With PBEsol on r2SCAN+rVV10 geometries, we obtain for a t-ZrO2 (001) slab in vacuum (P42/nmc, 6 cation layers) (planes indexed using lattice constants 3.6, 3.6, 5.2 Å, after adsorption of 2 HF on each face of the 26 Å² cell) (remark: not checked against measurements; it may have no barrier to the lower form; sensitive to the arrangement of H; only metastable) a vacuum-level difference ΔE_vac between the two sides (absolute value) of 0.01 eV.

Calculations on a t-HfO2 (112) slab in vacuum (P42/nmc, 8 cation layers) (planes indexed using lattice constants 3.6, 3.6, 5.2 Å, after adsorption of 3 HF on each face of the 36 Å² cell) with PBEsol on r2SCAN+rVV10 geometries (remark: not checked against measurements; it may have no barrier to the lower form; sensitive to the arrangement of H; only metastable) yield a vacuum-level difference ΔE_vac between the two sides (absolute value) of 0.00 eV.